Computed values

- AlGaN2(000-1) contacted by TiP: r2SCAN with HSE06 band edges (remark: this method failed its lab check) n-type barrier height 1.36 eV, p-type barrier height 2.82 eV